We ran r²SCAN+D3(BJ) on Lu substituting for Hf (next to 6 S) in Hf2S3Se (P3m1) (1 in 8) and found that its lattice constant a is 3.682 Å, its lattice constant c is 11.73 Å, its mean distance from the doped site to its 6 nearest neighbours is 2.629 Å and its change in volume per atom is -0.427 %.
As measured, FeCl3 (R-3) has a = 6.065 Å (BiI3 type) and a density of 2.9 g/cm³ (hexagonal, 298 K). When BiI3-type FeCl3 is calculated with rVV10 (remark: not the ground state), the lattice constant a is 6.112 Å, the lattice constant c is 17.21 Å, the density is 2.902 g/cm³, the mean distance to the nearest neighbour is 2.405 Å and the mean spacing of the layers is 5.737 Å.
When Cd4S2TeSe (No. 6) is calculated with DFT (PBEsol), the lattice constant a is 7.011 Å, the lattice constant b is 4.287 Å, the lattice constant c is 14.82 Å, the density is 5.371 g/cm³, the mean distance to the nearest neighbour is 2.576 Å and the β of the conventional cell is 90.02 °.
When substitutional S on the As site in Mg3AsSb (No. 6) (1 in 6) is calculated with DFT (PBEsol), the lattice constant a is 4.409 Å, the lattice constant b is 4.594 Å, the lattice constant c is 6.445 Å, the mean distance from the doped site to its 6 nearest neighbours is 2.829 Å and the change in volume per atom is -0.470 %.
When substitutional P on the Te site (site 2 of 3) in Ga4Te3Se (No. 156) (1 in 12) is calculated with r²SCAN+D3(BJ), the lattice constant a is 3.983 Å, the lattice constant c is 16.40 Å, the mean distance from the doped site to its 3 nearest neighbours is 2.333 Å and the change in volume per atom is -3.092 %.
We ran DFT (PBE) on InGaAs2 (No. 5) and found that its lattice constant a is 13.32 Å, its lattice constant b is 5.959 Å, its lattice constant c is 8.466 Å, its density is 5.220 g/cm³, its mean distance to the nearest neighbour is 2.543 Å and its β of the conventional cell is 108.2 °.
When substitutional vanadium on the Ti site in HfZr2TiO8 (No. 82) (1 in 4) is calculated with r2SCAN meta-GGA, the lattice constant a is 5.025 Å, the lattice constant c is 10.45 Å, the mean distance from the doped site to its 4 nearest neighbours is 1.826 Å and the change in volume per atom is -0.011 %.
When substitutional Ni on the Cu site (next to 4 Al and 4 Cu) in D03 Cu3Al (No. 225) (1 in 24) is calculated with DFT-LDA, the lattice constant a is 5.690 Å, the mean distance from the doped site to its 8 nearest neighbours is 2.442 Å and the change in volume per atom is -0.182 %.
Experimentally, YCu (Pm-3m) has a = 3.476 Å (CsCl type, 298 K). When YCu (Pm-3m) is calculated with DFT (PBEsol), the lattice constant a is 3.424 Å, the density is 6.308 g/cm³, the mean distance to the nearest neighbour is 2.965 Å and the mean distance from Y to its 8 nearest neighbours is 2.965 Å.
When substitutional N on the O site (site 1 of 2) in GaAlO3 (No. 155) (1 in 24) is calculated with DFT (PBEsol), the lattice constant a is 4.909 Å, the lattice constant c is 13.23 Å, the mean distance from the doped site to its 4 nearest neighbours is 1.978 Å and the change in volume per atom is 0.550 %.
We ran DFT (PBE) on substitutional S on the C site (site 4 of 4) in TaMo2C3 (No. 187) (4.17% S) and found that its lattice constant a is 2.970 Å, its lattice constant c is 17.22 Å, its mean distance from the doped site to its 6 nearest neighbours is 2.371 Å and its change in volume per atom is 1.488 %.
When RhCoAl2 (No. 123) is calculated with DFT (PBE), the lattice constant a is 4.146 Å and the lattice constant c is 2.946 Å.
When Pd3Ru (P63/mmc) is calculated with DFT (PBEsol), the lattice constant a is 5.438 Å and the lattice constant c is 4.494 Å.
When substitutional Al on the Si site (site 1 of 3) in Sn3Si3N8 (No. 6) (1 in 6) is calculated with r2SCAN meta-GGA, the lattice constant a is 8.261 Å, the lattice constant b is 3.153 Å, the lattice constant c is 8.090 Å, the mean distance from the doped site to its 4 nearest neighbours is 1.858 Å and the change in volume per atom is 0.254 %.
We ran DFT (PBEsol) on substitutional Sb on the Ge site (6-fold site) in Sn2Ge3SiN8 (No. 8) (1 in 6) and found that its lattice constant a is 10.33 Å, its lattice constant b is 6.020 Å, its lattice constant c is 6.066 Å, its mean distance from the doped site to its 6 nearest neighbours is 2.098 Å and its change in volume per atom is 3.707 %.
When substitutional Bi on the vanadium site in WVS4 (No. 187) (1 in 4) is calculated with PBE+D3(BJ), the lattice constant a is 3.226 Å, the lattice constant c is 11.92 Å, the mean distance from the doped site to its 6 nearest neighbours is 2.623 Å and the change in volume per atom is 5.657 %.